Computed values

Crystal  Space group  System  Theory  Result
SrPbTeO6  P312, trigonal  +3% shear strain between [0001] and [11-20]  DFT-PBEsol  lowest optical-branch frequency at the BZ center (negative for an imaginary mode) 85.66 cm^-1; mean high-frequency relative permittivity 3.970; polarization-averaged long-wavelength refractive index 1.992
In3Al2P2Sb3  R3m, rhombohedral  -  PET-OMAD-S (machine-learned potential)  lowest optical-branch frequency at the BZ center (negative for an imaginary mode) 25.10 cm^-1